| formula | symmetry | system | method | result |
|---|---|---|---|---|
| AgTe2 | Pa-3, no. 205 | - | r2SCAN meta-GGA | average volume per atom 28.8 Å³ per atom |
| 1T-LiTiS2 | P-3m1 | - | DFT (PBE) | crystal density 3.10 g/cm³; decomposition energy (negative if stable) -22 meV atom⁻¹; cohesive energy of the solid 4.70 eV per atom; DOS(EF) 0.55 per eV per atom |
| LiS2Tm | R-3m, no. 166 | - | DFT (PBE) | E_f -1.88 eV per atom |
| BrFeI5Th | P1, no. 1 | - | r2SCAN+U+rVV10 | average volume per atom 37.8 Å³ per atom |
| Be2F8NaY | I-4m2, no. 119 | - | HSE06 hybrid DFT | average volume per atom 11.7 Å³ per atom |
| ordered In0.5Al0.5S | I4/mcm, no. 140 | - | r2SCAN+rVV10 | decomposition energy for release of solid S 1.77 eV per S atom; first-step mass loss due to S release 7.8 % |
| GaMnOs2 | Fm-3m, no. 225 | - | r2SCAN meta-GGA | net spin moment 0.00 μB/atom |
| AsTa2Te2 | R-3m, no. 166 | - | r2SCAN+rVV10 | E_f -0.49 eV per atom |
| Ba4Cl2S3 | Cmcm, no. 63 | - | HSE06 hybrid DFT | computed smallest valence-to-conduction band separation at the same k-point 3.25 eV |
| BaMo6Se2S6 | R-3 | - | DFT (PBE) | average volume per atom 20.6 Å³ per atom |
| Ca5Ru9Si4 | R-3m, no. 166 | without spin polarization | r2SCAN meta-GGA | crystal density 6.69 g/cm³; cohesive energy of the solid 5.04 eV per atom; DOS(EF) 1.137 per eV per atom |
| F6Mn2Ni | C2/c, no. 15 | - | r2SCAN+U | average volume per atom 12.2 Å³ per atom |
| Au2Ca5La | Pmc2_1, no. 26 | - | r2SCAN meta-GGA | E_f -0.47 eV per atom |
| YIrB | P213 | - | DFT (PBE) | E_f -0.69 eV per atom |
| Mg2Cr3O8 | P63mc | - | r2SCAN+U | crystal density 4.09 g/cm³; decomposition energy (negative if stable) 72 meV atom⁻¹ |
| Li6RbSe3 | R-3m, no. 166 | - | r2SCAN meta-GGA | net spin moment 0.00 μB/atom |